Within PBEsol ΔSCF on r2SCAN+rVV10 geometries, a C atom (bonded to 3 H and C; one of 2 alike) of intact adsorbed Mg(EtCp)2 on α-cristobalite SiO2(101) with 4.9 single silanols per nm² (coverage 0.61 per nm²) (remark: not checked against measurements) is found to have a core-level C 1s binding-energy shift (relative to C bonded to 3 H and C in gaseous Mg(EtCp)2, a mean over 2 such atoms) of -0.86 eV.
Within PBEsol ΔSCF on r2SCAN+rVV10 geometries, a C atom (bonded to 2 F and C) of intact adsorbed hexafluorobutadiene on clean (001) face of HfO2 in the monoclinic phase (surface concentration Γ = 0.95 nm⁻²) (remark: not checked against measurements; the surface is metastable, as it has a lower form; at best metastable, as a reacted form is lower; a bond of the surface opens) is found to have a core-level C 1s binding-energy shift (relative to C bonded to 2 F and C in gaseous C4F6) of -0.73 eV.